Q: What does HSE06 on r²SCAN geometries give for a Ga atom (bonded to 4 O and 1 H; to 4 O without the defect; 1.79 Å from the defect) at an O vacancy holding two H (charge 0; as two H on metals; the missing O was bonded to 2 In and 2 Zn; nearest metals Zn at 1.8 Å, Zn at 2.0 Å, In at 2.2 Å, Ga at 3.4 Å and Ga at 3.5 Å) in InGaZnO4 (amorphous, quench rate = 270 K/ps) (remark: such values missed their lab check; a learned potential made the glass; includes a lasting rearrangement of the glass)?
A: The C_Q(⁷¹Ga) is 15.2 MHz.